gallium vanadate (space group I4̄) by DFT-PBEsol -> onset of strong absorption (10 per μm) 3.662 eV, reflectance at 589 nm 10.08 %, refractive index at 589 nm 1.931, extinction coefficient at 589 nm 0.000, refractive index at 193 nm 1.168, extinction coefficient at 193 nm 0.674